[DFT (r2SCAN)] HfWCN [P3m1], Nb substituting for Hf, 1 in 9: density of states N(E) averaged over approximately EF ± 0.4 eV = 0.351 states/eV per atom
[DFT (r2SCAN)] Au2In3Sn [R3m], substitutional bismuth impurity at the tin site (BiSn), site fraction 1/4: density of states N(E) averaged over approximately EF ± 0.4 eV = 0.344 states/eV per atom
[DFT (LDA)] PtS4Te4Zr3 [Pm]: density of states N(E) averaged over approximately EF ± 0.4 eV = 0.240 states/eV per atom
[DFT (LDA)] LiNiZn2 [Fm-3m], W substituting for Li, 25% W: density of states N(E) averaged over approximately EF ± 0.4 eV = 0.435 states/eV per atom
[DFT (PBEsol)] cubic Laves phase CaNi2, substitutional cadmium impurity at the calcium site (CdCa), site fraction 1/8: density of states N(E) averaged over approximately EF ± 0.4 eV = 0.803 states/eV per atom
[DFT (r2SCAN)] La2FeCoSi2 [P-4m2] (remark: doubtful: the average over energy may be far from the value at the Fermi level itself, and can even change the other way): density of states N(E) averaged over approximately EF ± 0.4 eV = 0.486 states/eV per atom
[DFT (r2SCAN)] Ti2NbMoN4 [P-3m1]: density of states N(E) averaged over approximately EF ± 0.4 eV = 0.572 states/eV per atom
[DFT (PBEsol)] HV2 [I4_1/amd], neutral hydrogen vacancy (Vac_H), 24-atom simulation cell: density of states N(E) averaged over approximately EF ± 0.4 eV = 0.764 states/eV per atom